{"formula": "barium titanium selenide(112̄0) slab", "sg": "P3m1", "case": "9.0 Å thick film", "xc": "LDA", "remark": "doubtful: it includes the strain energy of another functional's geometry", "surface energy [J/m2]": 0.19}
{"formula": "ZrTiSe₂Te₂", "case": "Br replacing Te (BrTe) (site 4 of 4) in a sheet, 1 out of 12", "xc": "HISS", "remark": "doubtful", "density of states within about 0.4 eV of the Fermi level [states/eV per atom]": 0.262}
{"formula": "Hf₄C₃(112̄0) slab", "sg": "R3̄m", "case": "4.9 Å thick film", "xc": "r²SCAN", "mean distance to the nearest neighbour [Å]": 2.182, "distance between the film's outermost nuclei [Å]": 3.155, "shortest distance between two atoms [Å]": 2.105}
{"formula": "GaBNP", "case": "2D slab", "xc": "WC", "calculated widest gap near the Fermi level [eV]": 1.380, "calculated gap between filled and empty levels [eV]": 1.380}
{"formula": "Mo₄C₃(112̄0) slab", "sg": "R3m", "case": "6.0 Å thick film", "xc": "SevenNet-0 (machine-learned potential)", "surface energy [J/m2]": 2.29}
{"formula": "MgZnGa(112̄0) slab", "sg": "P6̄m2", "case": "6.5 Å thick film", "xc": "r²SCAN", "density of states within about 0.2 eV of the Fermi level [states/eV per atom]": 0.327}
{"formula": "Ca4PoTe3", "sg": "Pm-3m", "xc": "PET-MAD-S 1.6 (machine-learned potential)", "volume [Å³/atom]": 33.1}
{"formula": "Sr₂MgIr₃Sb₄", "sg": "C222", "case": "Fe replacing Ir (FeIr) (4-fold site), 1 out of 9", "xc": "PBEsol+DMFT", "largest lasting moment of a d shell in the paramagnet [μB]": 2.762, "largest instantaneous moment of a d shell [μB]": 2.837}